Simulation summary

Compound; Symmetry; Method; Remark; K/G; Longitudinal wave velocity [km/s]; Transverse sound velocity [km/s]; v_m [km/s]; Debye temperature (Θ_D) [K]; Minimum phonon thermal conductivity [W/mK]
CaPd6Si4; P-6m2, No. 187; r2SCAN; metallic, and in good metals electrons carry most of the heat; 3.04; 5.46; 2.61; 2.94; 352; 0.96
Ba6OSe3S2; C2/m; r2SCAN+rVV10; -; 1.87; 3.96; 2.21; 2.46; 230; 0.46
La3Ga2Ge3; Cmcm, No. 63; r2SCAN; metallic, and in good metals electrons carry most of the heat; 1.56; 4.45; 2.61; 2.90; 299; 0.64
ScCrC2; P63/mmc, No. 194; r2SCAN; metallic, and in good metals electrons carry most of the heat; 1.36; 8.83; 5.37; 5.94; 810; 2.3